{"compound": "MgMo3F20", "space_group": "P-3", "system": "(0001) surface", "method": "HSE06, as a correction to r2SCAN+U+rVV10", "ionisation potential at the HSE06 level [eV]": 11.79, "hybrid-functional (HSE06) electron affinity at the most stable facet [eV]": 6.34}
{"compound": "Ga(SO4)F(110) surface", "space_group": "C2/c", "method": "HSE06, as a correction to r2SCAN+rVV10", "remark": "about 1.2 eV less on a face of like energy", "ionisation potential at the HSE06 level [eV]": 11.32, "hybrid-functional (HSE06) electron affinity at the most stable facet [eV]": 4.66}
{"compound": "M'-yttrium tantalate(010) surface", "system": "against: SiC", "method": "HSE06, as a correction to r2SCAN", "ionisation potential at the HSE06 level [eV]": 8.67, "HSE06 electron affinity [eV]": 2.90}
{"compound": "NaPrO2", "space_group": "I41/amd", "system": "(001) surface, against: Si", "method": "HSE06, as a correction to r2SCAN+rVV10", "remark": "4f levels left out", "ionisation potential at the HSE06 level [eV]": 4.80, "HSE06 electron affinity [eV]": -0.06}
{"compound": "ordered Cs0.5RbK0.5TeO3(01-12) surface", "space_group": "P-3", "system": "against: Si", "method": "HSE06, as a correction to r2SCAN+rVV10", "ionisation potential at the HSE06 level [eV]": 4.91, "HSE06 electron affinity [eV]": 0.07}
{"compound": "ordered Ba0.2Sr0.8O(10-14) surface", "space_group": "R-3m", "method": "HSE06, as a correction to r2SCAN+rVV10", "ionisation potential at the HSE06 level [eV]": 3.19, "HSE06 electron affinity [eV]": -1.19}
{"compound": "CuAlF6(01-12) surface", "space_group": "R-3", "method": "HSE06, as a correction to r2SCAN+rVV10", "ionisation potential at the HSE06 level [eV]": 12.45, "hybrid-functional (HSE06) electron affinity at the most stable facet [eV]": 8.59}
{"compound": "GaTi2VO8(010) surface", "space_group": "Pc", "method": "HSE06, as a correction to r2SCAN+rVV10", "ionisation potential at the HSE06 level [eV]": 9.41}